Computed values

Crystal  Symmetry  Theory  ΔEf [eV/atom]
RbTlSiSe2S  C2/m  r2SCAN+rVV10  -0.92
CuAl2AsSe2  I-4m2  DFT (r2SCAN)  -0.70
K2MnCl2F2  I4/mmm  r2SCAN+U  -2.55
Ag3PdCl6F2  C2/m  DFT (r2SCAN)  -0.75
Rb3Pu3VS8  R-3m  r2SCAN+rVV10  -1.75
Sc5Si2Bi2  Cmce  DFT (r2SCAN)  -0.85
Y6Si2PTe3  C2/m  r2SCAN+rVV10  -1.50
PdSBr3  C2/c  r2SCAN+rVV10  -0.21
La2Rh2Al  C2/c  DFT (r2SCAN)  -0.84
TaMnPt6  P4/mmm  DFT (r2SCAN)  -0.68
Cs2LiPuBr6  P-3m1  r2SCAN+U  -2.00
K2ScF5  C2/m  DFT (r2SCAN)  -3.70
ZrNiPt6  C2/m  DFT (r2SCAN)  -0.53
VPd3Pt3  P6_3/m  DFT (r2SCAN)  -0.28
CaLa2Zn8  Immm  DFT (r2SCAN)  -0.33
BaCa2LaCu  P4/mmm  DFT (r2SCAN)  0.03